First-principles data

r2SCAN+rVV10 predicts that the hcp Os (10-11)/orthorhombic AlInN2 (010) [wurtzite (10-10)] interface (remark: this method failed a lab check: work of separation) has a work of separation of 2.82 J/m². r2SCAN+rVV10 gives AlN (11−20) covered by Tl (0001) a spacing of 2.58 Å. r2SCAN with HSE06 band edges gives VNi2 on AlN(10-10) (remark: this method failed its lab check) an electron barrier of 2.89 eV and a hole barrier of 2.72 eV. r2SCAN+rVV10 with HSE06 band edges gives enargite Cu3AsS4 (110) covered by orthorhombic Mg2SiO4 (100) a valence offset (film less substrate) of -1.83 eV and a conduction offset (film less substrate) of 3.99 eV. DFT-r2SCAN gives NiSi on 4H-SiC(0001) an interface energy of 1.93 J/m². r2SCAN with HSE06 band edges predicts that an YNi/β-Ga2O3 (100) Schottky contact (remark: this method failed its lab check) has an electron barrier of 0.12 eV and a hole barrier of 4.06 eV. r2SCAN+rVV10 gives the hexagonal BaAgP (10-12)/half-Heusler TaRuSb (110) interface a work of separation of 1.99 J/m², a shortest distance across of 2.56 Å and an interface dipole of -1.33 eV. DFT-r2SCAN predicts that a ScNi2/BP (001) Schottky contact has an interface energy of 0.33 J/m². r2SCAN with HSE06 band edges gives a Pd3P/4H-SiC (000-1) Schottky contact (remark: this method failed its lab check) an electron barrier of 1.07 eV and a hole barrier of 2.07 eV. r2SCAN+rVV10 predicts that the orthorhombic Ti3B4 (001)/sillenite Bi12SiO20 (100) interface (remark: this method failed a lab check: work of separation) has a work of separation of 2.95 J/m². DFT-r2SCAN predicts that Al2O3 covered by Ba3Cu (remark: a learned potential made the glass) has a work function of the parted electrode of 2.306 eV. r2SCAN+rVV10 predicts that Cmcm Nb2B3(010) on R-3m B(01-12) has a shortest distance across of 2.22 Å and an interface dipole of -0.69 eV.